Computed values

[r2SCAN+rVV10] TaCl5 on the bare molybdenum (110) surface, molecularly adsorbed at 0.89 per nm² (remark: at best metastable, as a reacted form is lower in r2SCAN+rVV10): shortest bond from adsorbate Cl to surface Mo = 2.46 Å, shortest bond from adsorbate Ta to surface Mo = 2.68 Å, largest adsorption-induced change in Ta-Cl bond length = 0.265 Å
[RPBE] Cl diffusion along the Cu(111)/N-terminated TiN(111) coincidence interface, 4:3 coincidence cell, rotation angle 30°, TiN strained by -2.4% and -2.4% (remark: the same calculation in r2SCAN missed its lab check; an idealized interface): migration barrier of the Cl_Cu–V_Cu complex in the [-101] direction = 0.69 eV, migration barrier of the Cl_Cu–V_Cu complex in the [1-21] direction = 0.69 eV
[HSE06 on r2SCAN+rVV10 geometries] polar o-Hf0.5Zr0.5O2 with 3.12% of the cations replaced by Be and 1.56% of the O sites left vacant as compensation, (001) film, biaxial strain ε = -2%, one quasi-random cation arrangement in a Zr16Hf15BeO63 cell (remark: not checked against measurements): computed bandgap (counting any defect levels) = 5.48 eV
[B2GP-PLYP-D3(BJ)//ωB97X-D3(BJ)] gas-phase dissociative electron attachment e⁻ + AlCl2(OSiMe3) → AlCl2 + OSiMe3⁻ (remark: not checked against measurements): E_th (thermochemical, 0 K) = 2.82 eV